Computed values

crystal, symmetry, case, functional, result
NaIn2Br3, Immm, Imm2 order, r²SCAN, mean atomic volume 32.9 A^3/atom
MgZr₃O, Cmcm, -, PET-MAD-S 1.6 (machine-learned potential), compression modulus 106 GPa
YSc₂InN₄, Pmmm, -, GW (G0W0 from PBE), calculated bandgap energy 1.65 eV
Cd₂Zn₃Se₅, I4̄m2, +3.6% biaxial strain parallel to (001), SevenNet-0 (machine-learned potential), strain-induced change in total energy 10.24 meV/atom; mean biaxial stress (tension positive) 1.751 GPa